compound & symmetry & case & theory & theoretical band-gap energy [eV] & experiment \\
\hline
InGaAlAs$_3$ & Imm2 & -1% uniaxial strain along [010] & PBE+D3(BJ) & 0.24 & - \\
BaMgOS & Cmcm & - & HSE06@PBE & 3.64 & - \\
3C-SiC & F$\bar{4}$3m & -3% biaxial strain in the (001) plane, other dimensions held & PBE0@PBE & 2.69 & unstrained SiC (3C, F-43m): band gap 2.39 eV (298 K) \\
GeSiC$_2$ & P$\bar{6}$m2 & - & DFT (LDA) & 1.39 & - \\